[PBEsol] BiNbSb2O10 (space group Pm, No. 6): ⟨dNN⟩ (Bi site, 6-fold coordination) = 2.100 Å